First-principles data

Crystal  Method  Remark  Result
ferroelectric orthorhombic HfO2 (100) covered by cubic C (100)  r²SCAN+rVV10  -  ideal work of separation (W_sep) 2.95 J/m^2; shortest interatomic distance across the interface 1.43 Å; interface dipole potential step ΔV 1.40 eV
orthorhombic TcP3 (100) covered by hexagonal Pd2Si (10-10)  r²SCAN+rVV10  this method failed a lab check: work of separation  ideal work of separation (W_sep) 2.17 J/m^2
Ag (111) on TiSi-terminated Mn5Si3-type Ti5Si3 (0001)  r²SCAN+rVV10  -  separation work 2.33 J/m^2; effective work of adhesion min(W_sep, 2γ_metal) 2.33 J/m^2; equilibrium wetting angle θeq 28 degrees; interlayer distance at the interface 2.19 Å
Zr (0001) on matlockite-type LaOCl (001)  r²SCAN+rVV10  this method failed a lab check: a work of adhesion's change between two substrates  separation work 0.90 J/m^2; effective work of adhesion min(W_sep, 2γ_metal) 0.90 J/m^2; equilibrium wetting angle θeq 123 degrees
hexagonal GaN (11-20) covered by cubic LaAlO3 (100)  r²SCAN+rVV10  -  ideal work of separation (W_sep) 2.57 J/m^2; shortest interatomic distance across the interface 1.87 Å; interface dipole potential step ΔV -1.54 eV
hexagonal MoSe2 (0001) covered by monoclinic Ta2O5 (100)  r²SCAN+rVV10  -  ideal work of separation (W_sep) 0.43 J/m^2; shortest interatomic distance across the interface 3.06 Å; interface dipole potential step ΔV 0.33 eV
cubic NbRuSb (110) covered by oP10-CrB4 (100)  r²SCAN+rVV10  this method failed a lab check: work of separation  ideal work of separation (W_sep) 3.79 J/m^2
F-43m ScNiSb(110) on Fddd SrN6(011)  r²SCAN+rVV10  -  ideal work of separation (W_sep) 1.03 J/m^2; shortest interatomic distance across the interface 2.02 Å; interface dipole potential step ΔV 0.59 eV
spinel MgSc2S4 (110) covered by A15 Nb3Te (110)  r²SCAN+rVV10  this method failed a lab check: work of separation  ideal work of separation (W_sep) 2.22 J/m^2
C2/c Pd5B2(100) on C2/c Nb2O5(100)  r²SCAN+rVV10  this method failed a lab check: work of separation  ideal work of separation (W_sep) 1.83 J/m^2
rhombohedral Bi2Te3 (0001) covered by trigonal CaI2 (0001)  r²SCAN+rVV10  -  ideal work of separation (W_sep) 0.21 J/m^2; shortest interatomic distance across the interface 4.20 Å; interface dipole potential step ΔV -0.12 eV
rhombohedral RbTbSe2 (0001) covered by orthorhombic Ag3PS4 (010)  r²SCAN+rVV10  -  ideal work of separation (W_sep) 0.23 J/m^2; shortest interatomic distance across the interface 3.27 Å; interface dipole potential step ΔV 1.95 eV